Simulation summary

Compound  Space group  Case  Method  Remark  Isotropic ⁶⁹Ga hyperfine coupling a [MHz]  Axial ⁶⁹Ga hyperfine coupling b (A∥ = a + 2b) [MHz]
wurtzite GaN  -  V(N)-Ca(Ga) associate, charge +1, spin 1/2, about Cs symmetry, nucleus: Ga with 4 N at 1.93 to 1.99 Å, 3.04 Å from the atom with the most spin, mean of 2 alike  PBEsol on HSE06 geometries  rough, as it's sensitive to the k-mesh; the isotropic part lacks core polarization  39.6  1.81
beta-Ga2O3  C2/m  Pd on Ga's site, charge -1, spin 1, on the Ga site with 6 O at a mean 2.00 Å, about Cs symmetry, nucleus: Ga with 4 O at 1.79 to 1.87 Å, 3.4 Å from the atom with the most spin, mean of 2 alike  PBEsol on HSE06 geometries  the isotropic part lacks core polarization  9.03  1.34